- Fe5Al6 (Immm, #71): r²SCAN bulk modulus 129 GPa
- Ca3YS4 (102) surface (Pmmm, #47): r²SCAN surface energy 0.57 J/m2
- CeUSb2 (R-3m): r²SCAN volume 32.9 Å³/atom
- MgNi3In2 (P-3m1, #164): r²SCAN density 8.14 g/cm³, energy above competing phases 36 meV/atom, cohesive energy 3.58 eV/atom, states at Fermi level 0.51 per eV per atom
- chalcopyrite CuGaTe2 (I-42d): r2SCAN+rVV10 volume 26.9 Å³/atom
- Cs2Pt4Ge3Si (001) surface (P-4m2, #115): RPBE (remark: relaxed again to a volume 9% larger than its try's) adsorption energy of H by RPBE 0.12 eV
- scheelite-type calcium molybdate (001) surface (I4_1/a, #88), on: anion: r2SCAN+U adsorption energy of H on an anion 0.15 eV
- BaSrBi6 (P4/mmm), interstitial H: r2SCAN+rVV10 change of the cell's net moment with one H atom added 0.00 μB